First-principles data

Within DFT (r2SCAN), cubic Cr5 Se8 Zn1 (F$\bar{4}$3m, #216) is found to have a density of 5.38 g/cm³, a decomposition energy ΔE$_d$ (compound minus competing phases) of 27 meV/atom, an E$_{coh}$ of 3.62 eV/atom and a DOS(E$_F$) of 0.40 per eV per atom. Within r²SCAN+rVV10, monoclinic In2 Se1 Te2 (Cc, #9) is found to have a density of 5.52 g/cm³, a decomposition energy ΔE$_d$ (compound minus competing phases) of 11 meV/atom and an E$_{coh}$ of 3.09 eV/atom. AgCd2AlTe4 (I-42m) was studied in DFT (r2SCAN), where its density equals 5.48 g/cm³, its decomposition energy ΔE$_d$ (compound minus competing phases) equals 1 meV/atom and its E$_{coh}$ equals 2.71 eV/atom. cubic Laves phase TaBe$_2$ was studied in r²SCAN+rVV10, where its density equals 9.63 g/cm³, its decomposition energy ΔE$_d$ (compound minus competing phases) equals 33 meV/atom, its E$_{coh}$ equals 5.58 eV/atom and its DOS(E$_F$) equals 0.41 per eV per atom. In experiments on it, the density is 8.95 g/cm³ (given as specific gravity).